Computed values

indium gallium zinc oxide (InGaZnO4) (space group #10), vanadium dopant on a Ga site, ordered cations, spin moment of 1 μB in the +1 charge state and 2 μB in the 0 charge state
functional: hybrid DFT (HSE06)
charge-state transition level (+1/0) referenced to the VBM: 2.53 eV
charge-state transition level (+1/0) under the CBM: 0.49 eV

diamond cubic elemental silicon, Nb_{Si} center, lowest formation energy configuration for each q
functional: DFT (r2SCAN)
charge-state transition level (0/-1) referenced to the VBM: 0.37 eV
pressure derivative of the (0/-1) level position above the valence-band maximum: -4 meV/GPa
d[EC − ε(0/-1)]/dP: -14 meV/GPa
expt.: Si (Fd-3m): defect level below the conduction band 0.28 eV (for Nb, acceptor, Nb implanted, junction space-charge techniques)

single Mg interstitial in silicon-rich amorphous SiN:H with 13% H content, lowest-energy site per supercell, averaged over supercells
functional: PBEsol on r2SCAN geometries
remark: not checked against measurements; the glass is a bond-switching model
charge-state transition level (+2/0) referenced to the VBM: 0.77 eV

ferroelectric lithium metaniobate (space group #161), H_{i} center
functional: hybrid DFT (HSE06)
remark: a lower state may be missing; the carriers may be the host's own; a charge may not be stable; the host's gap is unsure; not checked against measurements
charge-state transition level (0/-1) referenced to the VBM: 4.78 eV
charge-state transition level (0/-1) under the CBM: 0.45 eV

β-gallium sesquioxide, Ag_{i} center
functional: DD-RSH-CAM
remark: a lower state may be missing; less sure for a partly filled d or f shell; an unsure finite-size correction; a charge may not be stable; the carriers may be the host's own; the host's gap may be too wide; this method missed its lab check
charge-state transition level (+5/+4) referenced to the VBM: 0.57 eV
charge-state transition level (+5/+4) under the CBM: 5.17 eV

monoclinic hafnium(IV) oxide, Ta_{i} center, overall spin moment 1 μB when the defect charge is +4, 0 μB when it is +3
functional: DFT (r2SCAN)
remark: the spin is unsure; this method missed its lab check
charge-state transition level (+4/+3) referenced to the VBM: 2.35 eV
charge-state transition level (+4/+3) under the CBM: 2.23 eV

C (space group Fd-3m), Sc on C's site
functional: DD-RSH-CAM
remark: less sure for a partly filled d or f shell; this method missed its lab check
charge-state transition level (+1/0) referenced to the VBM: 0.91 eV
charge-state transition level (+1/0) under the CBM: 4.65 eV
charge-state transition level (0/-1) referenced to the VBM: 2.21 eV
charge-state transition level (0/-1) under the CBM: 3.35 eV

2H-aluminium nitride, Si_{Al}–C_{N} center, lowest formation energy configuration for each q
functional: DFT (r2SCAN)
remark: not checked against measurements
charge-state transition level (+1/0) referenced to the VBM: 0.50 eV
pressure derivative of the (+1/0) level position above the valence-band maximum: -2 meV/GPa
d[EC − ε(+1/0)]/dP: 44 meV/GPa

MgO (space group Fm-3m), S on O's site, net spin 1 μB at charge +1 and 0 μB at charge 0
functional: DFT (r2SCAN)
remark: this method missed its lab check
charge-state transition level (+1/0) referenced to the VBM: 0.11 eV
charge-state transition level (+1/0) under the CBM: 5.58 eV

rutile magnesium difluoride (space group #136), Hf_{Mg} center
functional: hybrid DFT (HSE06)
remark: spin-orbit coupling matters here, and is left out; less sure for a partly filled d or f shell; the host's gap may be too narrow
charge-state transition level (+2/+1) referenced to the VBM: 6.07 eV
charge-state transition level (+2/+1) under the CBM: 3.40 eV
charge-state transition level (+1/0) referenced to the VBM: 8.47 eV
charge-state transition level (+1/0) under the CBM: 1.00 eV
charge-state transition level (0/-1) referenced to the VBM: 8.89 eV
charge-state transition level (0/-1) under the CBM: 0.58 eV

rhombohedral moly disulfide, C_{S} center, lattice site of multiplicity 3 and Wyckoff letter a, bonded to 3 Mo, bond lengths averaging 2.40 Å
functional: G0W0 from r2SCAN + r2SCAN+rVV10 relaxation energies
remark: not converged with the cell's size; not checked against measurements
charge-state transition level (0/-1) referenced to the VBM: 0.73 eV

1T-hafnium(IV) sulfide (space group #164), In_{Hf} center
functional: DD-RSH-CAM
remark: a lower state may be missing; a charge may not be stable; this method missed its lab check
charge-state transition level (+1/-1) referenced to the VBM: 0.08 eV
charge-state transition level (+1/-1) under the CBM: 1.97 eV

adatom of Ge on free-standing puckered monolayer GeS
functional: rev-vdW-DF2
remark: an unsure charge correction; such values missed their lab check
charge-state transition level (0/-1) referenced to the VBM: 1.64 eV
charge-state transition level (0/-1) under the CBM: 0.02 eV
defect level ε(0/-1) with respect to the vacuum level: -3.52 eV
charge-state transition level (-1/-2) referenced to the VBM: 2.15 eV
charge-state transition level (-1/-2) under the CBM: -0.50 eV
defect level ε(-1/-2) with respect to the vacuum level: -3.00 eV

polar orthorhombic zirconium(IV) oxide, Ir_{Zr} center
functional: r2SCAN with HSE06 band edges
remark: spin-orbit coupling matters here, and is left out; less sure for a partly filled d or f shell; the carriers may be the host's own; a charge may not be stable; the host's gap may be too narrow
charge-state transition level (+3/+2) referenced to the VBM: 0.54 eV
charge-state transition level (+3/+2) under the CBM: 4.96 eV

α-gallium mononitride, Ge_{N} center, spin-polarized, total moment 3 μB at charge state +2 and 2 μB at charge state +1, not the lowest-energy structure but a metastable one at charge state +1
functional: DFT (r2SCAN)
remark: this method missed its lab check
charge-state transition level (+2/+1) referenced to the VBM: 0.33 eV
charge-state transition level (+2/+1) under the CBM: 2.03 eV

wurtzite CdSe (space group P63mc), As on Cd's site
functional: DD-RSH-CAM
remark: spin-orbit coupling matters here, and is left out; a charge may not be stable
charge-state transition level (+3/+2) referenced to the VBM: 0.18 eV
charge-state transition level (+3/+2) under the CBM: 1.92 eV
charge-state transition level (+2/+1) referenced to the VBM: 0.41 eV
charge-state transition level (+2/+1) under the CBM: 1.70 eV

intralayer O interstitial in free-standing monolayer BiOCl
functional: r2SCAN+rVV10 with spin–orbit coupling
remark: the same atoms are lower as another defect; such values missed their lab check
charge-state transition level (0/-1) referenced to the VBM: 3.15 eV
charge-state transition level (0/-1) under the CBM: -0.30 eV
defect level ε(0/-1) with respect to the vacuum level: -4.59 eV
charge-state transition level (+2/0) referenced to the VBM: 0.23 eV
charge-state transition level (+2/0) under the CBM: 2.62 eV
defect level ε(+2/0) with respect to the vacuum level: -7.51 eV

zinc-blende SiGe (space group F-43m), S on Si's site, an ordered alloy, net spin 1 μB at charge +1 and 0 μB at charge 0
functional: DD-r2SCAN
charge-state transition level (+1/0) referenced to the VBM: 0.73 eV
charge-state transition level (+1/0) under the CBM: 0.37 eV

alpha-quartz SiO2 (space group P3221), Re on Si's site
functional: DD-RSH-CAM
remark: spin-orbit coupling matters here, and is left out; less sure for a partly filled d or f shell; the host's gap may be too wide
charge-state transition level (-1/-2) referenced to the VBM: 9.21 eV
charge-state transition level (-1/-2) under the CBM: 1.71 eV
charge-state transition level (-2/-3) referenced to the VBM: 9.58 eV
charge-state transition level (-2/-3) under the CBM: 1.34 eV

bixbyite diindium trioxide (space group #206), Ru_{In} center, lowest formation energy configuration for each q
functional: hybrid DFT (HSE06)
remark: not checked against measurements
charge-state transition level (+2/+1) referenced to the VBM: 1.32 eV
pressure derivative of the (+2/+1) level position above the valence-band maximum: -10 meV/GPa
d[EC − ε(+2/+1)]/dP: 47 meV/GPa

substitutional S at the W site in a freestanding 2H-WS2 monolayer under a tensile biaxial strain of 4%
functional: r2SCAN+rVV10 with spin–orbit coupling
remark: such values missed their lab check
charge-state transition level (+1/0) referenced to the VBM: -0.40 eV
charge-state transition level (+1/0) under the CBM: 1.38 eV
defect level ε(+1/0) with respect to the vacuum level: -6.07 eV
charge-state transition level (0/-1) referenced to the VBM: 1.11 eV
charge-state transition level (0/-1) under the CBM: -0.12 eV
defect level ε(0/-1) with respect to the vacuum level: -4.57 eV

ordered Hf0.5Zr0.5O2 (space group #65), Si_{Hf} center
functional: DD-RSH-CAM
remark: the carriers may be the host's own; a charge may not be stable
charge-state transition level (0/-2) referenced to the VBM: 5.62 eV
charge-state transition level (0/-2) under the CBM: 0.83 eV

N on As's site in free-standing monolayer arsenene (buckled honeycomb)
functional: hybrid DFT (HSE06)
remark: depends on the cell's size; such values missed their lab check
charge-state transition level (0/-1) referenced to the VBM: 2.41 eV
charge-state transition level (0/-1) under the CBM: -0.13 eV
defect level ε(0/-1) with respect to the vacuum level: -3.45 eV

dysprosium sesquioxide (Dy2O3) (space group #206), B_{O} center
functional: G0W0 from r2SCAN + r2SCAN relaxation energies
remark: a charge may not be stable; the host's gap may be too narrow; not converged with the cell's size; not checked against measurements; 4f levels left out
charge-state transition level (-1/-2) referenced to the VBM: 5.56 eV
charge-state transition level (-2/-3) referenced to the VBM: 5.56 eV

Sn on Mo's site in free-standing monolayer 2H-MoSe2
functional: dielectric-dependent range-separated hybrid r2SCAN
remark: such values missed their lab check
charge-state transition level (+1/0) referenced to the VBM: 0.61 eV
charge-state transition level (+1/0) under the CBM: 1.83 eV
defect level ε(+1/0) with respect to the vacuum level: -5.38 eV
charge-state transition level (0/-1) referenced to the VBM: 1.35 eV
charge-state transition level (0/-1) under the CBM: 1.08 eV
defect level ε(0/-1) with respect to the vacuum level: -4.63 eV

added Mg atom in a-GeO2, lowest-energy site per supercell, averaged over supercells
functional: DFT (r2SCAN)
remark: not checked against measurements; a learned potential made the glass; a charge between them is left out, as it didn't stay on the guest
charge-state transition level (+2/0) referenced to the VBM: 2.28 eV

an adatom of Ni on free-standing monolayer InSe
functional: r2SCAN+rVV10 with spin–orbit coupling
remark: such values missed their lab check
charge-state transition level (+2/+1) referenced to the VBM: -0.87 eV
charge-state transition level (+2/+1) under the CBM: 2.92 eV
defect level ε(+2/+1) with respect to the vacuum level: -7.11 eV

4H-carborundum, Al_{Si} center, lattice site of multiplicity 2 and Wyckoff letter b, bonded to 4 C, bond lengths averaging 1.89 Å
functional: hybrid DFT (HSE06)
remark: may be too deep; the host's gap may be too narrow; not checked against measurements
charge-state transition level (0/-1) referenced to the VBM: 0.27 eV
charge-state transition level (0/-1) under the CBM: 2.87 eV
expt.: SiC (4H, P63mc): defect level above the valence band 220 meV (for Al, acceptor, average level), defect level above the valence band 220 meV (for Al, acceptor, average)

zinc-blende ZnTe, Cr_{i} center
functional: hybrid DFT (HSE06)
remark: a lower state may be missing; spin-orbit coupling matters here, and is left out; less sure for a partly filled d or f shell; a charge may not be stable; this method missed its lab check
charge-state transition level (+2/+1) referenced to the VBM: 0.16 eV
charge-state transition level (+2/+1) under the CBM: 2.16 eV

rutile germanium(IV) oxide, Na_{Ge} center
functional: hybrid DFT (HSE06)
remark: a charge may not be stable; the host's gap may be too narrow
charge-state transition level (-1/-2) referenced to the VBM: 1.18 eV
charge-state transition level (-1/-2) under the CBM: 2.62 eV
charge-state transition level (-2/-3) referenced to the VBM: 1.41 eV
charge-state transition level (-2/-3) under the CBM: 2.40 eV

zinc-blende indium monophosphide, K_{In} center
functional: DD-RSH-CAM
remark: a charge may not be stable; not converged with the cell's size
charge-state transition level (0/-1) referenced to the VBM: 0.80 eV
charge-state transition level (0/-1) under the CBM: 0.65 eV
charge-state transition level (-1/-2) referenced to the VBM: 1.00 eV
charge-state transition level (-1/-2) under the CBM: 0.45 eV

Co atom at an interstitial site inside a suspended 1T-SnS2 monolayer
functional: hybrid DFT (HSE06)
remark: the same atoms are lower as another defect; a charge between them is left out, and may be lower; such values missed their lab check
charge-state transition level (+2/0) referenced to the VBM: 1.27 eV
charge-state transition level (+2/0) under the CBM: 1.25 eV
defect level ε(+2/0) with respect to the vacuum level: -6.17 eV